r²SCAN+rVV10 run on tetragonal (P42/nmc) phase of Hf₀.₇₅Zr₀.₂₅O₂ doped with Sc on 12.5% of cation sites, with 3.12% of the O sites vacant for charge compensation, fully relaxed, single Hf₂₁Zr₇Sc₄O₆₂ SQS finished: average Born effective charge of Sc = 3.92 e, average Born effective charge of Hf = 5.24 e, average Born effective charge of Zr = 5.37 e, average Born effective charge of O = -2.64 e
r²SCAN+rVV10 run on O-deficient, Sc-doped monoclinic ZrO₂ (P21/c), 12.5% of cation sites holding Sc and 3.12% of O sites empty for charge neutrality, εxx = εyy = +2% referred to the polar phase's (111) plane, this phase's own lowest-energy orientation, one SQS realization, Zr₂₈Sc₄O₆₂ finished: average Born effective charge of Sc = 3.92 e, average Born effective charge of Zr = 5.26 e, average Born effective charge of O = -2.63 e